DFT results

r2SCAN+rVV10 predicts that C₁₅H₁₃Br₂ClN₂O₃ (space group P-1) has a formation energy per atom of -0.2 eV/atom.

DFT-r2SCAN predicts that Na₂ScNpS₄ (space group P2/m) has a principal component of the electric field gradient at the scandium site of 0.87 ×10²¹ V/m², an EFG asymmetry parameter η at the Sc site of 0.74, a magnitude of CQ(Sc) of 4.62 MHz and a highest NQR transition frequency for Sc of 0.932 MHz.

r2SCAN+rVV10 gives Tl2PaBr4Cl2 (space group C2/m) a magnitude of the spin contribution to the protactinium magnetic moment in the presence of SOC of 0.84 μB and a net spin magnetic moment including spin–orbit interaction of 0.93 μB per formula unit.

DFT-r2SCAN predicts that Zr5Ru4Pt (space group P4/mmm) has an elastic stiffness constant C11 of 304 GPa, an elastic stiffness constant C12 of 103 GPa, an elastic stiffness constant C13 of 167 GPa, an elastic stiffness constant C33 of 211 GPa, an elastic stiffness constant C44 of 60.6 GPa and an elastic stiffness constant C66 of 59.6 GPa.